| compound | space group | case | method | result |
|---|---|---|---|---|
| InCuO | No. 166 | - | r²SCAN | energy of formation -0.48 eV per atom |
| NiAgCu₆ | No. 10 | at a pressure of 2.5 GPa | r²SCAN | longest distance from Cu to its first shell of neighbours 2.663 Å; change in volume -1.512 % |
| LaPt₄CuGa₂ | No. 12 | (001) biaxial strain, ε = +0.75% | r²SCAN | density of states within about 0.2 eV of the Fermi level 0.400 states/eV per atom; energy relative to the unstrained cell 1.557 meV/atom; mean in-plane stress, positive in tension 1.990 GPa |
| Ca₂Ni₂O₅ | No. 123 | (110) biaxial strain, ε = +1.2% | r²SCAN | lattice constant a 3.678 Å; lattice constant c 7.466 Å; density 4.564 g/cm³; mean distance to the nearest neighbour 2.004 Å; shortest distance from Ni to its first shell of neighbours 1.861 Å; longest distance from Ni to its first shell of neighbours 1.883 Å |
| CBrAs | No. 160 | (0001) biaxial strain, ε = -1% | LDA | volume 24.4 Å³ per atom |
| HgInTeI | No. 156 | (0001) biaxial strain, ε = +1.6% | rVV10 | mean electron mass 0.23 electron masses |
| Rb₂CrCl₂Br₂ | No. 139 | FM | GGA-PBEsol | calculated band gap 0.00 eV |
| Au₅Cu₃ | No. 107 | - | EV93 | density of states within about 0.2 eV of the Fermi level 0.269 states/eV per atom |